Simulation summary

Ta2WNb2 (space group I4mm) / PBEsol / E_form: -0.03 eV/atom
ordered Sn0.25Si0.75 (space group P-4m2, #115), at 1 GPa / r²SCAN / change in cell volume: -1.232 %